First-principles data

[DFT (r2SCAN)] Ti3Sc2Ge4 [P21/c]: net magnetization = 0.2 μB per atom
[DFT (r2SCAN)] Cs2RbK3F6 [C2/m]: valence-band separation E_v1 − E_v2 = 0.00 eV
[DFT (r2SCAN)] Mg2CuSn [P21/m]: number of 3d electrons per copper atom in filled states = 9.8, occupied Cu 3d band centre relative to E_F = -3.37 eV, number of 5s electrons per tin atom in filled states = 1.7, occupied Sn 5s band centre relative to E_F = -7.69 eV, number of 5p electrons per tin atom in filled states = 4.0, occupied Sn 5p band centre relative to E_F = -2.94 eV
[r2SCAN shifted to the HSE06 gap] Ag2ZrP2O8 [P-3]: refractive index extrapolated to infinite wavelength = 1.75, ε_∞ = 3.05, real refractive index (589 nm) = 1.77, birefringence in the long-wavelength limit = 0.013, birefringence (λ = 589 nm) = 0.014, Abbe number = 44
[r2SCAN+U+rVV10] Zn2CuCl6 [C2/c]: modulus of the zinc nuclear quadrupole coupling e²Qq/h = 5.50 MHz, highest pure quadrupole resonance frequency of zinc = 1.60 MHz
[r2SCAN+rVV10] BiYLaAs [R3m]: average QTAIM atomic volume of La = 23.5 Å^3, average QTAIM atomic volume of Y = 16.9 Å^3, average QTAIM atomic volume of Bi = 43.6 Å^3, average QTAIM atomic volume of As = 36.3 Å^3
[DFT (r2SCAN)] Pt4MnW [P4/mmm]: largest local spin moment inside an integration sphere = 3.95 Bohr magnetons
[DFT (r2SCAN)] Sr2S2O7 [Cm]: rigidity modulus = 18.0 GPa, tensile modulus = 46.5 GPa, Poisson's ratio (μ) = 0.29, calculated density = 3.54 g/cm^3, modulus of hydrostatic compression = 35.9 GPa, universal anisotropy index (5G_V/G_R + K_V/K_R − 6) = 6.6
[DFT (r2SCAN)] AlLi6Sb3 [P21/m]: energy above the convex hull = 75 meV per atom, cohesive energy (E_coh) = 2.65 eV per atom, calculated density = 3.34 g/cm^3, formation energy per atom including spin-orbit coupling = -0.583 eV per atom
[r2SCAN+U] VInF6 [R-3]: effective DOS N_v (T = 300 K) = 2e+21 cm^-3, splitting between the top valence band and the next same-spin band = 0.00 eV
[r2SCAN+rVV10] C15H17AuBrN5 [P-1]: number of 5d electrons per gold atom in filled states = 9.5, DOS-weighted average of E − E_VBM over occupied Au 5d states = -2.30 eV, number of 2p electrons per carbon atom in filled states = 2.8, DOS-weighted average of E − E_VBM over occupied C 2p states = -5.20 eV, number of 2p electrons per nitrogen atom in filled states = 3.1, DOS-weighted average of E − E_VBM over occupied N 2p states = -5.41 eV
[DFT (r2SCAN)] Ga4Ir5Mo [P4/mmm]: DOS(E_F) (with SOC) = 0.33 per eV per atom
[DFT (r2SCAN)] RhLa2CaSr [P4/mmm]: ε_2^inter(0.5 eV) = 44, ε_2^inter(0.75 eV) = 43, ε_2^inter(1 eV) = 25, ε_2^inter(1.25 eV) = 19, ε_2^inter(1.5 eV) = 17, ε_2^inter(2 eV) = 15
[r2SCAN + SOC] AlCo2La [R-3m]: magnetocrystalline anisotropy K = -1.03 MJ/m³, E_MAE = -0.26 meV per magnetic atom
[DFT (r2SCAN)] SrAg [Pnma]: EFG tensor eigenvalue V_zz for Sr = 2.86 ×10²¹ V/m², η of the EFG at Sr = 0.97, modulus of the strontium nuclear quadrupole coupling e²Qq/h = 21.1 MHz, highest pure quadrupole resonance frequency of strontium = 3.23 MHz, EFG tensor eigenvalue V_zz for Ag = 5.18 ×10²¹ V/m², η of the EFG at Ag = 0.78
[DFT (r2SCAN)] Sc3Y4 [I4/mmm]: rigidity modulus = 25.6 GPa, tensile modulus = 64.4 GPa, Poisson's ratio (μ) = 0.26, calculated density = 3.90 g/cm^3, modulus of hydrostatic compression = 44.0 GPa, universal anisotropy index (5G_V/G_R + K_V/K_R − 6) = 1.8
[hybrid DFT (HSE06)] Na3GdMn3O15As3 [P63/m]: theoretical energy gap = 3.0 eV
[DFT (r2SCAN)] Ga8Pt3Sr3 [C2/m]: unscreened Drude ħω_p = 3.47 eV, minimum principal-axis bare plasma energy ħω_p,min = 2.31 eV, lowest bulk plasmon energy = 13.37 eV, localised surface plasmon Q factor (−ε_1/ε_2) for 633 nm light = 0.19, total solar absorptance of an opaque surface = 38 %, visible transmittance T_vis at a film thickness of 10 nm = 21 %
[DFT (r2SCAN)] AlIn5 [Cm]: EFG tensor eigenvalue V_zz for Al = -0.75 ×10²¹ V/m², η of the EFG at Al = 0.12, modulus of the aluminum nuclear quadrupole coupling e²Qq/h = 2.67 MHz, highest pure quadrupole resonance frequency of aluminum = 0.800 MHz
[DFT (r2SCAN)] Fe4La11Ge6 [C2/m]: nearest-neighbour Fe–Fe distance = 2.41 angstrom, shortest Fe–Ge distance = 2.62 angstrom, shortest La–Fe distance = 2.98 angstrom, shortest La–Ge distance = 3.13 angstrom
[r2SCAN+rVV10] Th2GeSe [R-3m]: reflectance at 450 nm = 34 %, reflectance at 550 nm = 32 %, reflectance at 633 nm = 32 %, reflectance at 650 nm = 31 %
[r2SCAN shifted to the HSE06 gap + SOC] Pb2CsIF4 [P4/mmm]: ordinary refractive index at 589 nm = 2.14, index of refraction along c at a wavelength of 589 nm = 2.01
[DFT (r2SCAN)] NaLa(SO4)2 [P-1]: number of 5d electrons per lanthanum atom in filled states = 1.1, DOS-weighted average of E − E_VBM over occupied La 5d states = -3.88 eV, number of 4f electrons per lanthanum atom in filled states = 0.2, DOS-weighted average of E − E_VBM over occupied La 4f states = -2.32 eV, number of 3p electrons per sulfur atom in filled states = 1.2, DOS-weighted average of E − E_VBM over occupied S 3p states = -6.08 eV
[DFT (r2SCAN)] GaIrCoNb [I-4m2]: ε_2^inter(3 eV) = 24, ε_2^inter(5 eV) = 10